DFT results

Ti2SiN (space group R-3m); PBEsol (remark: without LO-TO splitting); top zone-centre optical mode 627 1/cm
ordered GaTe0.125Se0.875 (space group P3m1), [11-20] axis strained uniaxially by +1.5%; r2SCAN+D3(BJ); E_strain 1.573 meV/atom; tension-positive uniaxial stress 1.299 GPa